Computed values

B2 TiRu (Pm-3m), Nb substituting for Ti, 1 in 16 | DFT-r2SCAN | density of states within about 0.4 eV of the Fermi energy 0.303 states/eV per atom
NbTe<sub>4</sub> (niobium telluride) (C2/c, #15), Au atom occupying a Nb lattice site, 1 in 6 | DFT-PBEsol | unit-cell edge length a 9.265 Å | length of lattice vector b 9.186 Å | cell length c 6.964 Å | mean dopant-site bond length (CN = 8) 3.151 Å | atomic volume change ΔΩ/Ω<sub>0</sub> 3.415 %
GaAl3As2Sb2 (P3m1), (11-20) surface, 10.4 Å film | DFT-HSE06 | calculated lowest direct bandgap 1.660 eV
BaZrNb<sub>2</sub>O<sub>8</sub> (barium zirconium niobium oxide) (P-3m1, #164), (10-10) surface, 5.1 Å film | DFT-HSE06 | calculated VBM–CBM gap 2.56 eV
Ti<sub>4</sub>HfC<sub>2</sub>N<sub>3</sub> (0 0 1) (C2/m, #12), 14.5 Å film | DFT-PBEsol | specific surface energy 2.60 J/m2
15R-ZnS (R3m) | r²SCAN0 | calculated largest energy gap near the Fermi level 4.496 eV | calculated HOMO-LUMO energy gap ΔE<sub>HL</sub> 4.496 eV; vs lab value: ZnS (phase not stated): band gap = 3.6 eV (300 K)
NiAgS<sub>4</sub> (nickel silver sulfide) (P2/c, #13), neutral Ag vacancy, 24-atom cell | DFT-PBEsol | density of states within about 0.4 eV of the Fermi energy 0.575 states/eV per atom
intermetallic MgPtNiAl (F-43m, #216), neutral Al-on-Ni antisite defect, 32-atom cell, from the pure elements | DFT-HSE06 (remark: doubtful: it includes the strain energy of another functional's geometry) | formation energy E<sub>f</sub> 0.74 eV
Sc4AsSbBi2 (P2/m) | DFT-r2SCAN | unit-cell edge length a 7.149 Å | length of lattice vector b 4.114 Å | cell length c 7.189 Å
SrPdAgGe<sub>2</sub> (strontium palladium silver germanide) (I-4m2, #119), In atom occupying a Pd lattice site, 1 in 5 | DFT-r2SCAN | ΔE<sub>sub</sub> 0.52 eV
C11b AlCr<sub>2</sub> (I4/mmm, #139), vanadium atom occupying an Al lattice site, 1 in 9 | DFT-r2SCAN | ΔE<sub>sub</sub> 0.18 eV
Au8Ag3In2 (Cmmm), (110) surface, 7.0 Å film | DFT-HSE06 | calculated VBM–CBM gap 0.00 eV
Cs<sub>2</sub>PbF<sub>6</sub> (cesium lead fluoride) (P-3m1, #164), (11-20) surface, 12.8 Å film | DFT-r2SCAN | conduction band minimum below the vacuum level 4.38 eV
ordered HfSe<sub>0.5</sub>Te<sub>1.5</sub> (Pm, #6), 2D form, 1 layer | DFT (LDA) | density of states within about 0.2 eV of the Fermi energy 0.194 states/eV per atom
BaCaBiBr (barium calcium bismuth bromide) (R-3m, #166), (10-11) surface, 13.5 Å film | optB88-vdW | conduction band minimum below the vacuum level 2.34 eV
Bi2Sb4S2Te7 (P3m1), neutral Te vacancy (site 3 of 7), 45-atom cell, from the pure elements | TM (remark: doubtful: it includes the strain energy of another functional's geometry) | formation energy E<sub>f</sub> 1.43 eV